Computed values

a-GaZnO (Ga:Zn = 2:1), O atom (bonded to 2 Ga and 1 Zn; to 2 Ga and 2 Zn without the defect; 2.83 Å from the defect) at an O vacancy (charge 0; the missing O was bonded to 2 Ga and 2 Zn; nearest metals Zn at 2.1 Å, Ga at 2.2 Å, Ga at 2.2 Å, Zn at 2.3 Å and Ga at 3.5 Å) by r²SCAN (remark: such values missed their lab check; a learned potential made the glass) -> quadrupole coupling C_Q of ¹⁷O 4.41 MHz, field-gradient asymmetry η 0.46
α-cristobalite SiO$_{2}$(101) slab with single (Q3) silanols at a coverage of 4.9 nm⁻², C atom (in C4H10GaO3; bonded to 2 H, O and C) of the adsorbed product of the step O-GaEt2* + O3 → O-GaEt(CH2CH2-OOOH)* (earlier: GaEt3 binds at O-H and loses Et as C2H6), adsorbed at a surface density of 0.61 × 10¹⁴ per cm² by PBEsol ΔSCF on r2SCAN+rVV10 geometries (remark: not checked against measurements; the product may have lower forms) -> core-level C 1s binding-energy shift (relative to C bonded to 3 H and C in gaseous GaEt3) 1.26 eV